First-principles data

compound & space group & case & method & remark & result \\
\hline
bare Ge(100) surface with buckled (asymmetric) dimers ordered p(2×2) & - & reaction MoO2Cl* → MoO2* + Cl* (further dissociation; following MoO2Cl2 → MoO2Cl* + Cl*; the grafted Mo is bonded to three Ge of the surface), 1.28 nm² surface cell & rev-vdW-DF2//r2SCAN+rVV10 & not checked against measurements & energy of the products relative to the reactants 0.75 eV \\
gas-phase reaction SiMe3(NEt2) + NH3 → SiMe2(NH2)(NEt2) + CH4 & - & - & transition-state theory on PBE0-D3(BJ) & not checked against measurements; the barrier from the reactants' complex may be much higher & common logarithm of the pseudo-unimolecular rate constant in s⁻¹ at 200 °C with the co-reactant at 100 Pa -21.0; common logarithm of the pseudo-unimolecular rate constant in s⁻¹ at 300 °C with the co-reactant at 100 Pa -17.0; common logarithm of the pseudo-unimolecular rate constant in s⁻¹ at 400 °C with the co-reactant at 100 Pa -14.2 \\
unsupported 4-cation-layer (001) slab cleaved from ferroelectric o-Hf0.5Zr0.5O2 (Pca21) & - & spontaneous polarization along c, Hf/Zr/Hf/Zr plane sequence, 2 H2O/26 Å² adsorbed on each face, 1 H⁺/26 Å² shifted from the + face to the − face & HSE06 on r2SCAN+rVV10 geometries & this method missed its lab check; sensitive to the arrangement of H; the k-mesh can miss a band edge & E_vac − E_VBM(bulk) at the positive polar surface 6.84 eV; depth of the bulk valence band maximum below the vacuum level of the negative polar face 6.34 eV \\
low-density a-InGaZnO4 (ρ = 5.24 g/cm³) & - & In atom (neighbours O at 2.06, 2.11, 2.12, 2.13 and 2.13 Å; nearest metal In at 3.19 Å; 3.07 Å from the defect) at interstitial H (charge 0; as H on metal; nearest metals Zn at 1.7 Å, In at 2.2 Å, Zn at 2.5 Å, Ga at 2.8 Å and In at 3.1 Å) & DFT (r2SCAN) & a learned potential made the glass; the structure isn't a minimum in HSE06; this method's Ga and In couplings were 30 to 70% too small in two measured radicals; the isotropic part lacks core polarization; this form is never the stable one in HSE06 & ¹¹⁵In hyperfine tensor average (A_xx + A_yy + A_zz)/3 -37.0 MHz; A_min(¹¹⁵In) (hyperfine principal value of smallest magnitude) -36.3 MHz; middle eigenvalue of the In-115 hyperfine matrix (ordered by magnitude) -37.0 MHz; principal ¹¹⁵In hyperfine coupling constant of greatest magnitude -37.8 MHz \\
clean Cu(111) surface & - & C atom (in C3H9Si; bonded to 3 H and Si; one of 3 alike) of the adsorbed product of the step SiMe3(NMe2) → SiMe3* + NMe2*, adsorption density 1.14 nm⁻² & r2SCAN ΔSCF on r2SCAN+rVV10 geometries & not checked against measurements; the product may have lower forms & C 1s core-electron binding energy shift (ΔCEBE) from C with 3 H and one Si as bonded neighbours in an isolated DMATMS molecule, adsorbate-free work function added -1.18 eV; initial-state component of the C 1s chemical shift with respect to C with one Si and 3 H neighbours in N,N-dimethyltrimethylsilylamine vapour, after addition of the pre-adsorption surface work function 1.05 eV; final-state component of the C 1s CLS vs C bonded to 3 H and Si in Me3SiNMe2(g), with the adsorbate-free surface work function Φ added -2.23 eV \\
Ru2Al3 intermetallic & I4/mmm, No. 139 & O interstitial & RPBE & not checked against measurements & formation energy relative to the most stable O site in the extreme Ru-rich limit, where a native defect has zero formation energy 0.00 eV; formation energy relative to the most stable O site in the extreme Al-rich limit, where a native defect has zero formation energy 1.56 eV; defect formation energy relative to the lowest-energy O site, with chemical potentials halfway between their extremes 0.52 eV \\
C at the Cu(111)/α-quartz SiO2(0001) coincidence interface with O-terminated SiO2 & - & substitution at the most open Cu site, coverage one solute per 0.66 nm², 4 and 1 surface cells matched, relative rotation 0°, SiO2 strained 2.8% and 2.8% & DFT (r2SCAN) & not checked against measurements; an idealized interface, with no sites tried inside the SiO2; an atom of the other material was displaced & E_seg vs. interstitial solute in bulk Cu (E_seg < 0: segregation favored) -0.64 eV \\
amorphous SiO2 with 4.1 OH per nm² & - & reaction O-H* + TaCl5 → O-TaCl4* + HCl at a full inhibitor layer of (dimethylamino)trimethylsilane (bound by SiMe3(NMe2) + H* → SiC3H9* + C2H7N; 2.8 per nm²), less one molecule per cell,, 1.45 nm² cell, gas at 10 Pa & transition-state theory on rev-vdW-DF2//r2SCAN+rVV10 & not checked against measurements; one patch of a glass that a learned potential made; the slab has a lower form; with estimated vibrations & log₁₀ of the net reaction rate per surface site (s⁻¹) at 250 °C, side reactions ignored -2.0; log₁₀ of the net reaction rate per surface site (s⁻¹) at 400 °C, side reactions ignored -1.7; log₁₀ of the net reaction rate per surface site (s⁻¹) at 550 °C, side reactions ignored -1.4 \\
(0001)-oriented wurtzite-type AlN between Hf(0001) electrodes at zero bias & - & 8 cation planes thick, hcp Hf strained to fit the film, single domain & PBEsol on r2SCAN+rVV10 geometries & the same calculation in r2SCAN+rVV10 missed its lab check; an interface reacted; includes any change in the interface's bonding & electron barrier change ΔΦ_n upon polarization switching (away from the electrode minus toward it) -0.40 eV \\
GB diffusion of self-interstitial Al in CsCl-type IrAl along the symmetric Σ5 (310) boundary with tilt axis [001] & - & - & RPBE & not checked against measurements & migration barrier along [001] 1.15 eV \\
Mo & Im-3m & Ag on Mo's site & RPBE & the same calculation in PBEsol missed its lab check & relaxation volume 1.8 Å3; rate of change of formation energy with (110) in-plane biaxial tensile strain -30 meV/%; strain derivative of the defect formation energy under uniaxial tension along [100] -14 meV/% \\
hydroxylated monoclinic HfO2(-111), with 2.3 terminal OH and 2.3 bridging OH per nm² & - & surface O atom (bonded to H, O and Hf; donating an H bond to F; 0.1 Å below the adsorbate-free surface's top heavy atom) beside reacted F2 (split into 2 × F (on Hf)), coverage 0.76 per nm² & HSE06 ΔSCF on r2SCAN+rVV10 geometries & its lab check passed, but had no case like this; other products may be lower; less sure, as electrons probably drifted into a level that the hole pulls down & O 1s core-electron binding energy (CEBE) from the adsorbate-free substrate's vacuum level on a scale anchored to one measured line 539.08 eV; O 1s binding energy shift relative to the substrate peak 3.89 eV \\